WN (tungsten mononitride) in P6₃mc by MS-PBEl (remark: doubtful: it includes the strain energy of another functional's geometry) => energy relative to the Cm structure 301.7 meV/atom